DFT results

Calculations on the reaction Ru(EtCp)(dmpd)* → Ru(CH3C(CH)CHC(CH2)CH3)(EtCp)* + H* on Ru(0001) precovered with 7.5 CO per nm² (1.59 nm² cell, dmpd: 2,4-dimethylpentadienyl) with RPBE//rev-vdW-DF2 yield an E_TS(covered) − E_TS(clean), both relative to the gas phase of 1.07 eV.

With r²SCAN+rVV10//rev-vdW-DF2, we obtain for the splitting of surface-bound Si3H8 into surface-bound SiH3SiH2SiH2 and H on the Ni/Si-terminated (111) face of NiSi already carrying 1.7 CH2CHCH2 adsorbates per square nanometer (1.16 nm² cell) (remark: the same calculation in rev-vdW-DF2 missed its lab check on clean surfaces' barriers; the saddle has no imaginary mode on a rigid slab; the saddle is mainly another motion than the bond's breaking; it binds differently on the clean surface) an E_TS(covered) − E_TS(clean), both relative to the gas phase of 0.31 eV.

Calculations on the reaction IrCl3* + B* → IrCl2* + BCl* on Ir(111) precovered with 21.3 B per nm² (1.03 nm² cell) with RPBE//rev-vdW-DF2 (remark: the saddle has no imaginary mode on a rigid slab; the surface itself rearranges; the layer rearranges into a higher form than its reference, and a lower one may exist; the search may have missed a lower arrangement of the layer; the barrier may be too low, as DFT didn't follow the whole path; the clean surface's value is doubtful; the top lies below the separated reactants or products) yield an E_TS(covered) − E_TS(clean), both relative to the gas phase of -1.39 eV.

Calculations on the reaction Rh(acac)(cod)* → Rh(cod)* + acac* on Rh(111) precovered with 7.6 O per nm² (1.57 nm² cell, acac: acetylacetonate, cod: 1,5-cyclooctadiene) with optB88-vdW//rev-vdW-DF2 (remark: the same calculation in rev-vdW-DF2 missed its lab check on clean surfaces' barriers; the layer has a lower arrangement that the search missed; the layer rearranges into a higher form than its reference, and a lower one may exist; the search may have missed a lower arrangement of the layer; the clean surface's value is doubtful) yield an E_TS(covered) − E_TS(clean), both relative to the gas phase of 1.48 eV.